First-principles data

Q: What does LDA give for a neutral P self-interstitial (Pᵢ) in ordered In₀.₅Ga₀.₅P (#8) (36-atom cell, from the pure elements) (remark: doubtful: it includes the strain energy of another functional's geometry)?
A: The formation energy is 2.05 eV.

Task: estimate the r²SCAN result for a neutral Si-on-Ge antisite (next to 1 Ge and 3 Si) in SiGe (Amm2) (under -1.2% of biaxial strain in the (100) plane ({110} on the underlying cubic axes), 32-atom cell, Ge-rich) (remark: doubtful: it includes the strain energy of another functional's geometry).
Answer: formation energy -0.04 eV

Q: What does PBEsol give for a neutral O vacancy (VO) in Mn₂OS (#166) (28-atom cell, from the pure elements) (remark: not the ground state)?
A: The formation energy is 3.42 eV.

Task: estimate the revPBE result for a neutral O vacancy (VO) (next to 1 Ta and 1 Ti) in Sr₂TiTaO₆ (#123) (30-atom cell, from the pure elements) (remark: doubtful: it includes the strain energy of another functional's geometry).
Answer: formation energy 6.13 eV